Computed values

With AM05, we obtain for hexagonal Hf-V compound HfV (P6̄m2, #187) a net magnetic moment μ of 0.55 Bohr magnetons per atom.

With DFT (PBEsol), we obtain for rhombohedral KInS₂ (potassium indium sulfide) (R3̄m, #166) (+1.5% biaxial strain in the (0001) plane) an orientationally averaged effective hole mass (harmonic average) of 0.663 m₀, an energy difference ΔE with respect to the unstrained lattice of 3.270 meV per atom and a mean in-plane stress (negative in compression) of 1.500 GPa.

Calculations on tetragonal SrPbSn₂O₆ (strontium lead tin oxide) (I4̄2m, #121) with DFT (PBE) yield a heat of formation of -1.80 eV per atom.

Calculations on rhombohedral Sn₄PbS₃Te₂ (R3m, #160) with PET-OMat-S (machine-learned potential) yield a heat of formation of -0.38 eV per atom.

Calculations on orthorhombic Sr-Fe-Pt compound SrFePt (Imma, #74) (+2.4% uniaxial strain along [100], other dimensions held) with DFT (PBEsol) yield an average DOS within approximately ±0.2 eV of the Fermi level of 0.828 states/eV per atom, a spin polarisation of the electronic states near the Fermi level of -57.74 %, a max. atomic spin moment ms of 2.669 μB, an energy difference ΔE with respect to the unstrained lattice of 4.923 meV per atom and a uniaxial normal stress (compression negative) of 3.388 GPa.

Calculations on trigonal Al₃NPAs (P3m1, #156) (on the lattice of Ga3NPAs) with DFT (PBEsol) yield a mean nearest-neighbour distance of 2.159 Å and a mean first-shell distance at the Al site of 2.241 Å.

Calculations on orthorhombic Ta₃Mo₂C₅ (tantalum molybdenum carbide) (Immm, #71) with DFT (PBE) yield a minimum optical phonon frequency ω_min at the Γ point (imaginary modes negative) of 93.35 cm^-1.

Calculations on tetragonal LaGaGe (lanthanum gallium germanide) (I4₁md, #109) with SevenNet-l3i5 (machine-learned potential) (remark: without LO-TO splitting) yield a maximum zone-center phonon frequency (no LO-TO splitting) of 230 cm^-1.

With MACE-MPA-0 (machine-learned potential), we obtain for tetragonal HfWSe₈ (hafnium tungsten selenide) (P422, #89) a shear modulus (VRH average) of 30.07 GPa, a VRH Young's modulus of 73.24 GPa, an elastic modulus C11 of 94.20 GPa, an elastic modulus C12 of 26.66 GPa, an elastic modulus C13 of 6.63 GPa and an elastic modulus C33 of 120.9 GPa.

Calculations on zinc blende SiC with DFT (r2SCAN) yield a relative energy E_rel (reference: P63mc structure) of -0.63 meV per atom.

Calculations on InCuO (Cmme) with PBE+U+D3(BJ) yield an average DOS within approximately ±0.4 eV of the Fermi level of 0.130 states/eV per atom.

Calculations on trigonal Ti₂Si₃C₅ (P3m1, #156) (at 5 GPa) with hybrid DFT (HSE06) yield a computed band gap Eg of 2.03 eV.

With vdW-DF-cx, we obtain for cubic Y-Pb compound YPb₃ (Pm3̄m, #221) a minimum optical phonon frequency ω_min at the Γ point (imaginary modes negative) of 66.05 cm^-1.

Calculations on MgCu4S5 (I-4) with DFT (PBEsol) yield an average DOS within approximately ±0.2 eV of the Fermi level of 0.711 states/eV per atom.

Calculations on rhombohedral Mn₂PBr (R3m, #160) with DFT (LDA) yield a net magnetic moment μ of 0.52 Bohr magnetons per atom.

With DFT (r2SCAN), we obtain for monoclinic Ta₂Nb₂CN₃ (Cm, #8) (+1.5% uniaxial strain along [100]) a V/N of 11.0 Å³/atom.